## β-silicon nitride [P6_3/m], Zn substitutional on Si, Q = -1, S = 1/2, point group ~Cs
r²SCAN on HSE06 geometries results
total spin population on the N atoms: 0.98 electrons
total spin population on the Si atoms: 0.01 electrons
total spin population on the Zn atoms: 0.01 electrons